| Compound | Case | Functional | Remark | Free-surface segregation energy, ΔE_seg^FS, relative to substitutional solute in bulk Cu, for the lowest-energy site on either fracture surface (negative = segregation favored) [eV] |
|---|---|---|---|---|
| Pd at the Σ9 (114)[1-10] symmetric tilt grain boundary in fcc Cu | one solute atom per 1.08 nm² | DFT-r2SCAN | not checked against measurements | -0.26 |